{"formula": "gamma-MoC", "sg": "P-6m2", "case": "substrate: TiN(111)", "xc": "r2SCAN meta-GGA", "epitaxial strain on TiN(111) (best simple match) [%]": 2.8, "ε_misfit on TiN(111) (best match with symmetry retained) [%]": 2.8, "misfit strain for the best simple symmetry-preserving match to TiN(111) [%]": 2.8, "minimum coincidence cell area A_min on TiN(111) for misfit up to 2% [Å²]": 93}